Calculated properties

[Al(C₂F₃O₂)(H₂O)₅]²⁺ complex in water, octahedral, singlet, ligand bound by 1 carboxyl O; ligand, in any protonation state: trifluoroacetate by ωB97M-V/SMD//B3LYP-D4 with no outer waters → IAO charge on Al 1.55 e, intrinsic atomic orbital charge on the trifluoroacetate ligand -0.63 e, mean IAO fragment charge per aquo ligand 0.22 e, net atomic charge of the most positive H from IAO population analysis 0.461 e